Compound, Symmetry, System, Functional, Remark, Result
ordered Ga₀.₈₇₅Al₀.₁₂₅As, F4̄3m, "palladium incorporated on the aluminum sublattice, ordered phase of the alloy", r2SCAN with HSE06 band edges, -, ZPL position for electron capture by a center of charge 0 0.79 eV; E_rel (e⁻ capture at q = 0) 0.08 eV; emission FWHM at 300 K for electron capture in charge state 0 0.15 eV
cubic CeO₂, -, zirconium incorporated on the cerium sublattice, HSE06 hybrid DFT, -, ZPL position for electron capture by a center of charge +3 2.73 eV; E_rel (e⁻ capture at q = +3) 1.26 eV; mean phonon energy Eph for capture of an electron by the +3 charge state 84 meV; configuration-coordinate crossing-point barrier for electron capture by the +3 charge state 0.42 eV; PL peak position for radiative electron capture by the +3 charge state 1.46 eV; emission FWHM at 300 K for electron capture in charge state +3 0.80 eV
ordered Mg₀.₁₂₅Zn₀.₈₇₅Se, F4̄3m, "sodium incorporated on the zinc sublattice, site 24g of an ordered alloy, 4 Se neighbours, ⟨d⟩ = 2.46 Å", r2SCAN with HSE06 band edges, this method missed its lab check on levels, ZPL position for electron capture by a center of charge 0 2.10 eV; E_rel (e⁻ capture at q = 0) 0.55 eV; mean phonon energy Eph for capture of an electron by the 0 charge state 22 meV; Huang–Rhys factor (lower bound) for electron capture in the 0 charge state 25.4; configuration-coordinate crossing-point barrier for electron capture by the 0 charge state 1.09 eV; emission FWHM at 300 K for electron capture in charge state 0 0.41 eV
ordered Mg₀.₇₅Cd₀.₂₅Te, P4̄3m, "oxygen interstitial, ordered phase of the alloy", DD-RSH-CAM, a lower state may be missing; this method missed its lab check on levels, ZPL position for electron capture by a center of charge +1 2.93 eV; E_rel (e⁻ capture at q = +1) 0.50 eV; mean phonon energy Eph for capture of an electron by the +1 charge state 41 meV; configuration-coordinate crossing-point barrier for electron capture by the +1 charge state 2.95 eV; PL peak position for radiative electron capture by the +1 charge state 2.43 eV; emission FWHM at 300 K for electron capture in charge state +1 0.42 eV
1T-HfS₂, -, copper incorporated on the hafnium sublattice, DD-RSH-CAM, a lower state may be missing; a charge may not be stable; this method missed its lab check on levels, ZPL position for electron capture by a center of charge -1 1.60 eV; E_rel (e⁻ capture at q = -1) 0.40 eV; mean phonon energy Eph for capture of an electron by the -1 charge state 26 meV; Huang–Rhys factor (lower bound) for electron capture in the -1 charge state 15.5; configuration-coordinate crossing-point barrier for electron capture by the -1 charge state 0.91 eV; PL peak position for radiative electron capture by the -1 charge state 1.20 eV
cubic BAs, F-43m, K on B's site, r2SCAN with HSE06 band edges, not converged with the cell's size, zero-phonon line for hole capture in charge state -1 0.97 eV
rutile GeO₂, P4₂/mnm, palladium interstitial, r2SCAN with HSE06 band edges, a lower state may be missing; an unsure finite-size correction, ZPL position for electron capture by a center of charge +3 2.03 eV; E_rel (e⁻ capture at q = +3) 1.18 eV; mean phonon energy Eph for capture of an electron by the +3 charge state 70 meV; Huang–Rhys factor (lower bound) for electron capture in the +3 charge state 16.8; configuration-coordinate crossing-point barrier for electron capture by the +3 charge state 0.16 eV; emission FWHM at 300 K for electron capture in charge state +3 0.72 eV
GeAsSe, Pnna, B on Se's site, DD-RSH-CAM, a charge may not be stable, zero-phonon line for hole capture in charge state 0 1.25 eV; relaxation energy for hole capture in charge state 0 1.00 eV; classical barrier height Eb for nonradiative h⁺ capture at q = 0 0.02 eV
t-ZrO₂, -, beryllium incorporated on the zirconium sublattice, r2SCAN with HSE06 band edges, -, ZPL position for electron capture by a center of charge +3 4.38 eV; E_rel (e⁻ capture at q = +3) 1.44 eV; mean phonon energy Eph for capture of an electron by the +3 charge state 64 meV; Huang–Rhys factor (lower bound) for electron capture in the +3 charge state 22.5; configuration-coordinate crossing-point barrier for electron capture by the +3 charge state 1.50 eV; emission FWHM at 300 K for electron capture in charge state +3 0.78 eV
stibnite Sb₂S₃, Pnma, cobalt interstitial, r2SCAN+rVV10 with HSE06 band edges, a lower state may be missing, ZPL position for electron capture by a center of charge +2 0.94 eV; E_rel (e⁻ capture at q = +2) 0.48 eV; emission FWHM at 300 K for electron capture in charge state +2 0.37 eV
ordered Mg₀.₅Zn₀.₅Se, P4̄m2, "bismuth incorporated on the zinc sublattice, ordered phase of the alloy", r2SCAN+rVV10 with HSE06 band edges + a polaron self-interaction correction, -, "zero-phonon line for hole capture in charge state 0 1.96 eV; relaxation energy for hole capture in charge state 0 0.83 eV; ⟨ħω⟩ (h⁺ capture, initial q = 0) 16 meV; lower bound on the Huang–Rhys factor S for hole capture in charge state 0 52.6; classical barrier height Eb for nonradiative h⁺ capture at q = 0 0.39 eV; luminescence band width at 300 K for capture of a hole by the defect with charge 0 0.49 eV"
ordered In₀.₅Al₀.₅P, P4̄m2, arsenic incorporated on the aluminum sublattice, r2SCAN with HSE06 band edges, -, ZPL position for electron capture by a center of charge +1 1.23 eV; E_rel (e⁻ capture at q = +1) 0.24 eV; mean phonon energy Eph for capture of an electron by the +1 charge state 37 meV; Huang–Rhys factor (lower bound) for electron capture in the +1 charge state 6.4; configuration-coordinate crossing-point barrier for electron capture by the +1 charge state 1.03 eV; emission FWHM at 300 K for electron capture in charge state +1 0.28 eV
ordered Mg₀.₂₅Zn₀.₇₅Se, P4̄3m, "cobalt interstitial, ordered phase of the alloy", DD-RSH-CAM, a lower state may be missing; this method missed its lab check on levels, "zero-phonon line for hole capture in charge state +1 2.00 eV; relaxation energy for hole capture in charge state +1 0.63 eV; free-to-bound emission peak (radiative hole capture, initial q = +1) 1.37 eV; luminescence band width at 300 K for capture of a hole by the defect with charge +1 0.43 eV"
ordered Ga₀.₇₅Al₀.₂₅P, P4̄3m, "antimony incorporated on the gallium sublattice, ordered phase of the alloy", r2SCAN with HSE06 band edges, -, ZPL position for electron capture by a center of charge +2 1.28 eV; E_rel (e⁻ capture at q = +2) 0.24 eV; mean phonon energy Eph for capture of an electron by the +2 charge state 39 meV; Huang–Rhys factor (lower bound) for electron capture in the +2 charge state 6.1; configuration-coordinate crossing-point barrier for electron capture by the +2 charge state 1.16 eV; emission FWHM at 300 K for electron capture in charge state +2 0.28 eV
cubic ZnS, -, cobalt interstitial, HSE06 hybrid DFT, a lower state may be missing; this method missed its lab check on levels, ZPL position for electron capture by a center of charge +2 2.50 eV; E_rel (e⁻ capture at q = +2) 0.57 eV; PL peak position for radiative electron capture by the +2 charge state 1.93 eV; emission FWHM at 300 K for electron capture in charge state +2 0.42 eV
MgAl2O4 spinel, Fd-3m, Gd on Al's site, r2SCAN with HSE06 band edges + a polaron self-interaction correction, -, ZPL position for electron capture by a center of charge +1 6.33 eV; E_rel (e⁻ capture at q = +1) 0.93 eV; mean phonon energy Eph for capture of an electron by the +1 charge state 74 meV; Huang–Rhys factor (lower bound) for electron capture in the +1 charge state 12.6; configuration-coordinate crossing-point barrier for electron capture by the +1 charge state 7.82 eV; emission FWHM at 300 K for electron capture in charge state +1 0.65 eV
ZrSiO₄, I4₁/amd, gallium incorporated on the silicon sublattice, DD-RSH-CAM, this method missed its lab check on levels, ZPL position for electron capture by a center of charge 0 6.07 eV; E_rel (e⁻ capture at q = 0) 1.54 eV; mean phonon energy Eph for capture of an electron by the 0 charge state 55 meV; Huang–Rhys factor (lower bound) for electron capture in the 0 charge state 28.1; configuration-coordinate crossing-point barrier for electron capture by the 0 charge state 3.32 eV; PL peak position for radiative electron capture by the 0 charge state 4.53 eV
tetragonal BaTiO₃, P4mm, niobium incorporated on the barium sublattice, DD-RSH-CAM, the perfect host is probably unstable at 0 K, "zero-phonon line for hole capture in charge state +2 2.85 eV; relaxation energy for hole capture in charge state +2 1.32 eV; ⟨ħω⟩ (h⁺ capture, initial q = +2) 64 meV; classical barrier height Eb for nonradiative h⁺ capture at q = +2 0.44 eV; free-to-bound emission peak (radiative hole capture, initial q = +2) 1.53 eV; luminescence band width at 300 K for capture of a hole by the defect with charge +2 0.74 eV"